Simulation summary

CdCu2SSe3Si [Cm] | DFT (r2SCAN) | lattice thermal conductivity along a at 300 K by the Boltzmann equation in r2SCAN: 3.47 W/(m K) | lattice thermal conductivity along b at 300 K by the Boltzmann equation in r2SCAN: 3.33 W/(m K) | lattice thermal conductivity along c at 300 K by the Boltzmann equation in r2SCAN: 3.12 W/(m K) | free path beyond which half of the heat is carried at 300 K by the Boltzmann equation in r2SCAN: 136.8 nm | mean lattice thermal conductivity with one isotope of each element at 300 K by the Boltzmann equation in r2SCAN: 3.27 W/(m K) | share of the heat-carrying phonons' scattering that is by four-phonon collisions at 300 K by the Boltzmann equation in r2SCAN: 14.3 %